First-principles data

Calculations on ordered Sn0.5Si0.5O2 (F-43m) (at 1 GPa) with DFT (PBEsol) (remark: doubtful) yield a hole effective mass (harmonic mean over directions) of 2.515 m0.
With LAK, we obtain for CsI (cesium iodide) (Fm-3m) a hole effective mass (harmonic mean over directions) of 1.247 m0.
Calculations on Zn3S2Se (I-4m2) (-0.5% (001) biaxial strain) with DFT-LDA yield a hole effective mass (harmonic mean over directions) of 0.300 m0, an E(ε) − E(0) of 0.290 meV/atom and an average in-plane stress (σxx + σyy)/2 (tensile > 0) of -0.482 GPa.
Calculations on BaSrZr2O6 (barium strontium zirconium oxide) (Pmm2) with PW91 (remark: doubtful) yield a hole effective mass (harmonic mean over directions) of 1.378 m0.
Calculations on AlZr2NbO8 (I-4) with DFT (r2SCAN) (remark: doubtful) yield a hole effective mass (harmonic mean over directions) of 2.228 m0.
With DFT (r2SCAN), we obtain for ordered W0.75Mo0.25Se3 (P4) a hole effective mass (harmonic mean over directions) of 0.955 m0.
With DFT-LDA, we obtain for Sc2In2Al3N7 (R3m) a hole effective mass (harmonic mean over directions) of 0.628 m0.
Calculations on LiAlO2 (lithium aluminum oxide) (P4mm) with rev-vdW-DF2 (remark: doubtful) yield a hole effective mass (harmonic mean over directions) of 1.087 m0.
With DFT (PBE), we obtain for Cs2PbGeI6 (Fm-3m) (+3% (001) biaxial strain) a hole effective mass (harmonic mean over directions) of 0.098 m0.
Calculations on In2ScAlN4 (indium scandium aluminum nitride) (I-4) (fixed In2GaAlN4 cell) with LAK (remark: doubtful) yield a hole effective mass (harmonic mean over directions) of 1.893 m0.
Calculations on HfO2 (hafnium oxide) (C2/m) (+1.6% (100) biaxial strain) with vdW-DF2 yield a hole effective mass (harmonic mean over directions) of 3.972 m0, an E(ε) − E(0) of 5.850 meV/atom and an average in-plane stress (σxx + σyy)/2 (tensile > 0) of 3.776 GPa.
Calculations on LaBaPI2 (P-6m2) (at 6 GPa) with r²SCAN+rVV10 (remark: doubtful: the gap is so narrow that the bands may be inverted) yield a hole effective mass (harmonic mean over directions) of 0.227 m0.